Simulation summary

| Formula | Symmetry | System | Theory | Remark | Isotropic hyperfine coupling constant of ¹⁷⁷Hf [MHz] | ¹⁷⁷Hf anisotropic hyperfine parameter b (A∥ = a + 2b) [MHz] |
|---|---|---|---|---|---|---|
| monoclinic HfO2 | No. 14 | pair made of a substitutional Y impurity at the Hf site and a substitutional C impurity at the O site, charge 0, spin 1/2, on the O site with 3 Hf at a mean 2.08 Å, about C1 symmetry, nucleus: Hf with 7 O at 2.05 to 2.22 Å, 3.09 Å from the atom with the most spin | PBEsol on HSE06 geometries | the isotropic part lacks core polarization | 15.4 | 0.96 |